Calculated properties

P/O co-doped GaSe (P: 10^18.65 cm⁻³, O: 10^16 cm⁻³, growth temperature: 400 °C, anion share: 1)
functional: HSE06 defect and phase energies in mass-action equilibrium
supersaturation Δμ: 0.886 eV